Simulation summary

RuZn3 [I4/mmm], (001) surface, ending in 2 Zn over Zn and, on the other side, ending in Zn over Ru / r2SCAN / average surface energy 1.70 J/m² / half the trace of the mean surface stress tensor (tensile positive) 1.8 N/m
BaAgSn3 [I4mm], (101) surface, ending in Sn over Ag and, on the other side, ending in Ba over Sn and Sn / r2SCAN / average surface energy 0.64 J/m² / half the trace of the mean surface stress tensor (tensile positive) 0.3 N/m
Cu2Pd3Co(001) [P4/mmm, No. 123], top layer Cu, then Pd and Cu and, on the other side, top layer Pd, then Co / r2SCAN / average surface energy 1.62 J/m² / half the trace of the mean surface stress tensor (tensile positive) 1.8 N/m
Mn2CoGa [Imm2], (101) surface, ending in half a plane of Mn over Mn and Ga and, on the other side, ending in half a plane of Mn over Co / r2SCAN / average surface energy 1.97 J/m² / half the trace of the mean surface stress tensor (tensile positive) 1.7 N/m
Cu3Cr4P6O24(010) [P-1, No. 2], top layer O, then CrO2 / r2SCAN+U / average surface energy 0.90 J/m² / energy of occupied surface states above the valence band maximum 0.41 eV / half the trace of the mean surface stress tensor (tensile positive) 0.6 N/m
alpha-Ta5Si3 [I4/mcm], (110) surface, ending in 2 Ta over Si and, on the other side, ending in Ta2Si2 over 2 Ta / r2SCAN / average surface energy 2.85 J/m² / half the trace of the mean surface stress tensor (tensile positive) 2.9 N/m
Cd4TeSe2S(110) [I-42m, No. 121], top layer Cd, then 2 Se and, on the other side, top layer Cd2TeS, then Cd / r2SCAN+rVV10 / average surface energy 0.46 J/m² / half the trace of the mean surface stress tensor (tensile positive) 0.2 N/m
quadruple perovskite Fe4Cu3SrO12(211) [Im-3, No. 204], top layer O, then SrFe (out of SrCuFe2), O, O and O and, on the other side, top layer O, then CuFe (out of SrCuFe2) and O / r2SCAN / average surface energy 1.14 J/m² / half the trace of the mean surface stress tensor (tensile positive) 0.4 N/m
Ni2La2GeSi(0001) [P-6m2, No. 187], top layer La, then NiSi and, on the other side, top layer NiGe, then La / r2SCAN / average surface energy 1.43 J/m² / half the trace of the mean surface stress tensor (tensile positive) 0.7 N/m
BaTiO3 [P63/mmc], (10-11) surface, ending in O (out of BaO3) over Ba and, on the other side, ending in BaO2 (out of BaO3) over Ba / r2SCAN / average surface energy 0.97 J/m² / half the trace of the mean surface stress tensor (tensile positive) 0.0 N/m
chalcopyrite BeGeAs2(101), top layer As, then Be and, on the other side, top layer Be, then As / r2SCAN / average surface energy 1.17 J/m² / half the trace of the mean surface stress tensor (tensile positive) 1.3 N/m
Co3Mn5(110) [Cmmm, No. 65], top layer 2 Mn, then Co and, on the other side, top layer Co, then Mn / r2SCAN / average surface energy 2.39 J/m² / half the trace of the mean surface stress tensor (tensile positive) 0.7 N/m
RhRu2LaB2(110) [Cmmm, No. 65], top layer LaRu, then B and, on the other side, top layer B, then RuRh / r2SCAN / average surface energy 2.18 J/m² / half the trace of the mean surface stress tensor (tensile positive) 0.8 N/m
AlScCO(10-11) [R-3m, No. 166], top layer O, then Al and, on the other side, top layer Sc, then O / r2SCAN / average surface energy 2.44 J/m² / half the trace of the mean surface stress tensor (tensile positive) -0.3 N/m
Ni2MnGa [Fm-3m], (100) surface, ending in MnGa over 2 Ni and, on the other side, ending in 2 Ni over MnGa / r2SCAN / average surface energy 2.12 J/m² / half the trace of the mean surface stress tensor (tensile positive) 3.1 N/m
SrCu4SbP2 [P4/mmm], (100) surface, ending in SrCu2Sb over Cu2P2 and, on the other side, ending in Cu2P2 over SrCu2Sb / r2SCAN / average surface energy 0.88 J/m² / half the trace of the mean surface stress tensor (tensile positive) 0.5 N/m